Calculations on Mg$_{2}$Pb$_{3}$S$_{3}$Se$_{2}$ [No. 166] with HSE06 (remark: without LO-TO splitting) yield a maximum zone-center phonon frequency (no LO-TO splitting) of 304 cm^-1. Calculations on ZrTi$_{2}$MoGe$_{2}$ [No. 99] with PBEsol yield a bulk modulus of 160 GPa. Calculations on GaAl$_{2}$P$_{3}$ [No. 44] ((001) plane strained biaxially by +2%) with PBEsol+D3(BJ) yield a theoretical lowest direct bandgap of 1.801 eV. With PET-OMat-S (machine-learned potential), we obtain for LaCoCd$_{5}$ [No. 123] (lattice parameters set to LaCoIn$_{5}$ values) (remark: without LO-TO splitting) a maximum zone-center phonon frequency (no LO-TO splitting) of 170 cm^-1. With r²SCAN, we obtain for PdAuCuSn$_{2}$ [No. 156] (remark: without LO-TO splitting) a maximum zone-center phonon frequency (no LO-TO splitting) of 195 cm^-1. Calculations on Ba$_{2}$WMoO$_{8}$ [No. 82] with HSE06 yield a ΔH$_{f}$ of -2.63 eV per atom. With TM, we obtain for Ta5ZrCN2 [P3m1] a DOS within ~0.2 eV of E$_{F}$ of 0.378 states/eV per atom. Calculations on LaVO$_{4}$ [No. 125] (under an applied pressure of 1.5 GPa) with r²SCAN yield a static k value of 15.9. With PET-MAD-S 1.6 (machine-learned potential), we obtain for Sc2SeS2 [Fdd2] a polycrystalline transverse sound velocity of 3.373 km/s and a θ$_{D}$ from the mean sound velocity of 394.4 K. With PBEsol, we obtain for RbNa$_{2}$CuO$_{2}$ [No. 139] (lattice parameters set to CsNa$_{2}$CuO$_{2}$ values) a theoretical lowest direct bandgap of 1.971 eV. With r²SCAN+rVV10, we obtain for Pb2CdO2ICl [Cm] an atomic volume of 23.6 Å³/atom. With PET-OMAD-S (machine-learned potential), we obtain for IrRh [No. 166] a bulk modulus of 335 GPa. With PBEsol, we obtain for ScHfTi2P2 [I4mm] a lowest zone-center optical phonon frequency (negative if imaginary) of 144.3 cm^-1, a phonon contribution to the basal-plane electrical resistivity at 300 K of 24.04 uOhm cm, an e-ph resistivity at 300 K (I ∥ c) of 58.80 uOhm cm, a λ of 0.430 and a mean free path of electrons at 300 K of 4.939 nm. Calculations on K2CdHgSb2 [P-6m2] with PET-MAD-S 1.6 (machine-learned potential) yield a lowest zone-center optical phonon frequency (negative if imaginary) of 31.10 cm^-1. With HSE06, we obtain for Ca$_{3}$SeC$_{3}$ [No. 187] ((0001) plane strained biaxially by +1%) an ε$_{zz}$ (z normal to the (0001) plane) of -0.276 %. Calculations on Heusler ScCu$_{2}$In ((001) plane strained biaxially by +1%) with MS-PBEl yield a theoretical electronic band gap of 0.00 eV. Calculations on AgH$_{4}$MoNSe$_{4}$ [No. 82] (lattice parameters set to AgH$_{4}$MoNS$_{4}$ values) with HSE06+D3 yield a lowest zone-center optical phonon frequency (negative if imaginary) of -175.0 cm^-1. With HSE06, we obtain for ordered CdS$_{0.5}$Te$_{0.5}$ [No. 31] an atomic volume of 30.0 Å³/atom. With HSE06, we obtain for CaRhZn [No. 74] a ΔH$_{f}$ of -0.53 eV per atom. Calculations on Sc$_{2}$TaNbO$_{8}$ [No. 5] with vdW-DF-cx (remark: doubtful: it includes the strain energy of another functional's geometry) yield a ΔH$_{f}$ of -3.34 eV per atom. With r²SCAN, we obtain for VW [No. 166] (4/4 SL) an intrinsic resistivity at 300 K of 10.0 uOhm cm. Calculations on Pb$_{3}$GeS$_{3}$Se [No. 47] with PET-OMAD-S (machine-learned potential) yield a ΔH$_{f}$ of -0.44 eV per atom. With PBEsol, we obtain for MgZr$_{2}$In [No. 225] (remark: doubtful: the cell is unstable against strain in DFT) a stiffness matrix element C11 of 80.45 GPa, a stiffness matrix element C12 of 98.60 GPa and a stiffness matrix element C44 of 67.58 GPa. With LAK, we obtain for CsK2Br3 [Immm] (at 2 GPa) an atomic volume of 36.3 Å³/atom. Calculations on Ba$_{2}$SrPbPt$_{2}$O$_{6}$ [No. 8] with HSE06 yield an atomic volume of 16.5 Å³/atom. Calculations on In$_{2}$GaAlP$_{4}$ [No. 25] with PET-MAD-S 1.6 (machine-learned potential) yield an atomic volume of 22.9 Å³/atom. With HSE06, we obtain for ordered Sn$_{0.5}$Ge$_{0.2}$Si$_{0.3}$ [No. 44] an atomic volume of 27.6 Å³/atom. Calculations on B1 AlN ((111) plane strained biaxially by -1%) with MEAM (force field) yield a strain energy of 3.919 meV/atom and a mean in-plane stress σ$_{∥}$ (positive = tensile) of -7.528 GPa. With r²SCAN, we obtain for SrPdAg$_{4}$ [No. 216] an intrinsic resistivity at 300 K of 21.5 uOhm cm. Calculations on In$_{4}$GaPAs$_{4}$ [No. 44] with BEEF-vdW yield an atomic volume of 28.2 Å³/atom. Calculations on Bi2AsP5S12 [Pm] with LDA (remark: doubtful: it includes the strain energy of another functional's geometry) yield a ΔE$_{mix}$ vs. P21/m BiAs$_{3}$S$_{6}$ and P21/m BiP$_{3}$S$_{6}$ of 2.107 meV/atom. Calculations on Ga$_{5}$Al$_{3}$P$_{5}$As$_{3}$ [No. 156] with DD-PBE0 yield a theoretical lowest direct bandgap of 1.733 eV.